Computed values

compound & space group & method & remark & result \\
\hline
HfTa4Mo5 & P4/mmm & r²SCAN & - & bulk elastic modulus 219 GPa \\
Pr3Sb5O12 & I-43m, No. 217 & r²SCAN & 4f levels left out & E_above_hull 0.0 meV/atom; crystal density 5.92 g/cm^3; formation energy with SOC -2.312 eV/atom \\
Co2Te2BrCl & Pmm2, No. 25 & r²SCAN+rVV10 & - & Co–Cl nearest-neighbor distance 2.32 Å; Co–Br nearest-neighbor distance 2.41 Å; Co–Te nearest-neighbor distance 2.50 Å \\
SrLaTiO4 & Aem2, No. 39 & r²SCAN+U & - & O 2p orbital occupancy per atom 5.0; occupied O 2p band centre relative to the VBM -4.89 eV \\
K3AgPu2Se6 & C2/m, No. 12 & r²SCAN+rVV10 & - & formation energy from the elements -1.4 eV/atom \\
SrGdAuTe3 & Cmcm, No. 63 & r²SCAN+rVV10 shifted to the HSE06 gap & - & n_a(589 nm) 3.49; refractive index along the b axis at 589 nm 3.55; c-axis refractive index at 589 nm 3.68 \\
Sc3ZnGa3 & C2/m, No. 12 & r²SCAN & - & Zn–Ga nearest-neighbor distance 2.44 Å; nearest-neighbour Ga–Ga distance 2.50 Å; Sc–Ga nearest-neighbor distance 2.82 Å \\
CdMnSnCl6 & P-31c & r²SCAN+U+rVV10 & - & electron eff. mass (ab plane) 1.3 m_e; c-axis electron effective mass 0.88 m_e \\
PuRuAsH2 & Cmcm, No. 63 & r²SCAN & - & site-resolved magnetic moment (Pu) 4.40 μB; site-resolved magnetic moment (Ru) 0.06 μB; site-resolved magnetic moment (As) -0.09 μB \\
C4H6N6O6 & P-1, No. 2 & r²SCAN+rVV10 & - & calculated smallest direct band-gap energy E_g,dir 2.29 eV \\
ordered Cs0.8K0.2F & I4/m, No. 87 & r²SCAN shifted to the HSE06 gap & - & energy at which direct absorption first reaches 1 per micrometre 7.65 eV; calculated energy difference ΔE (absorption onset minus band gap) 0.33 eV; energy at which direct absorption first reaches 10 per micrometre 8.34 eV; 589 nm absorption coefficient due to k-conserving transitions 0.00 per μm; photovoltaic efficiency limit of a 0.5 μm film from direct optical transitions 0.0 % \\
ordered Hf0.5Ti0.5Mn & Fm-3m, No. 225 & r²SCAN & - & mean Hf Bader volume 16.2 Å3; mean Ti Bader volume 11.9 Å3; mean Mn Bader volume 18.5 Å3 \\
Pd6Cu5As & Immm, No. 71 & r²SCAN & - & absorptive part ε_2 of the interband dielectric function averaged from 800 to 2500 nm 41 \\
Na6Mg2(CO3)4(SO4) & Fd-3 & r²SCAN & - & valence-band separation E_v1 − E_v2 0.00 eV \\
Mg2FeMoO6 & P1, No. 1 & r²SCAN+U & - & pressure derivative of the band gap -20.9 meV/GPa; calculated hydrostatic deformation potential of the gap (dE_g/dlnV) 2.88 eV; logarithmic volume derivative of the magnetic moment 0.03; inverse volume compressibility 137 GPa \\
Cs3GeSe3 & C2/c, No. 15 & r²SCAN+rVV10 & - & Cs 5p orbital occupancy per atom 6.0; occupied Cs 5p band centre relative to the VBM -8.25 eV; Ge 4s orbital occupancy per atom 1.3; occupied Ge 4s band centre relative to the VBM -8.61 eV; Ge 4p orbital occupancy per atom 2.3; Se 4p orbital occupancy per atom 5.0 \\
Rh2InP & Pmmn & r²SCAN & - & interband imaginary permittivity ε″ at 3 eV 12; interband imaginary permittivity ε″ at 5 eV 9.0 \\
Ba3AuO & C2/m, No. 12 & r²SCAN+rVV10 & - & Ba–O nearest-neighbor distance 2.53 Å; Ba–Au nearest-neighbor distance 3.24 Å \\
BaTe & P63/mmc, No. 194 & r²SCAN+rVV10 & - & valence-band separation E_v1 − E_v2 0.00 eV \\
Y5Si2Sb & I4/mcm, No. 140 & r²SCAN & - & formation energy from the elements -0.9 eV/atom \\
CaCoNi & Imma, No. 74 & r²SCAN & - & partial DOS of Ca 3d states at E_F per eV and Ca atom 0.22; partial DOS of Ni 3d states at E_F per eV and Ni atom 0.36; partial DOS of Co 3d states at E_F per eV and Co atom 0.82 \\
Ca2FeO4 & Pbam, No. 55 & r²SCAN+U & - & Fe–O nearest-neighbor distance 1.82 Å; Ca–O nearest-neighbor distance 2.32 Å \\
YMg2Cu3 & P63/mmc, No. 194 & r²SCAN & - & average Bader charge of Y 1.60 e; average Bader charge of Mg 1.47 e; average Bader charge of Cu -1.51 e \\
PuNb2O8 & C2/m & r²SCAN & - & magnetisation μ_0M 0.17 T \\
Ba4LaRu3O12 & C2/m, No. 12 & r²SCAN & - & Ba 5p orbital occupancy per atom 5.9; occupied Ba 5p band centre relative to the VBM -12.45 eV; La 5d orbital occupancy per atom 1.3; occupied La 5d band centre relative to the VBM -3.91 eV; La 4f orbital occupancy per atom 0.3; occupied La 4f band centre relative to the VBM -2.96 eV \\
Li2La3CmSb2O12 & P1, No. 1 & r²SCAN & - & total magnetization 7 μB per formula unit; magnetisation μ_0M 0.32 T \\
CsNaYCl5 & C2/c, No. 15 & HSE06 & - & calculated bandgap energy 6.2 eV \\
Ba2MgAlTe5 & Cmc21, No. 36 & r²SCAN+rVV10 & - & formation energy from the elements -1.3 eV/atom \\
Rb2Cd3Cl8 & C2/m & r²SCAN + SOC & - & spin-splitting energy ΔE (VB) 0.00 meV; VB spin-splitting coefficient α 0.00 eV Å; conduction-band spin splitting Δ_c 0.00 meV; spin-splitting strength α in the conduction band 0.00 eV Å \\
Ba2BiCu2S5 & C2/m, No. 12 & r²SCAN & - & volume-specific absorption cross-section σ_abs/V of a small sphere in H₂O (400–700 nm) 1.6 μm²/μm³; volume-specific absorption cross-section σ_abs/V of a small sphere in H₂O (700–1350 nm) 4.5 μm²/μm³ \\
TaNb2W & P2/m, No. 10 & r²SCAN & - & R at λ = 450 nm 53 %; R at λ = 550 nm 55 %; R at λ = 633 nm 55 %; R at λ = 650 nm 56 % \\
MgCdSe2 & Cm & r²SCAN+rVV10 & - & mean Mg Bader volume 6.8 Å3; mean Cd Bader volume 22.0 Å3; mean Se Bader volume 39.9 Å3 \\